Calculated properties

formula & space group & system & functional & remark & result & experiment \\
\hline
KO$_4$I & F$\bar{4}$3m & - & GGA-PBE & - & density 2.542 g/cm³; mean distance to the nearest neighbour 2.110 Å; lattice constant a 8.439 Å; mean distance from the K site to its 12 nearest neighbours 3.498 Å & KO4I (phase not stated): density = 3.618 g/cm³ (tetragonal) \\
ordered RbO$_3$I$_{0.5}$Br$_{0.5}$ & R3m & biaxial ε$_∥$ = +1%, (10$\bar{1}$0) plane & DFT-LDA & - & volume 16.9 Å³ per atom & - \\
ordered In$_{0.5}$Ga$_{0.5}$P$_{0.5}$As$_{0.5}$ & P3m1 & biaxial ε$_∥$ = -0.8%, (0001) plane & GFN1-xTB (tight binding) & without LO-TO splitting & highest zone-center phonon frequency 322 cm⁻¹ & - \\
ordered WSe$_{1.5}$Te$_{0.5}$ & - & free-standing 2D crystal, biaxial strain ε$_∥$ = +0.8% & Stillinger-Weber (force field) & - & energy relative to the unstrained cell 1.788 meV/atom; mean in-plane stress, positive in tension 1.087 N/m & - \\